DFT results

Formula, Space group, System, Theory, Remark, Result
A15 V3Al, -, -, PET-OMAD-S (machine-learned potential), doubtful: the cell is unstable against strain in DFT, bulk modulus B0 149 GPa
PbSn4S5, I4/mmm, +1.6% biaxial strain in the (001) plane, MACE-MPA-0 (machine-learned potential), -, V/N 26.2 A^3/atom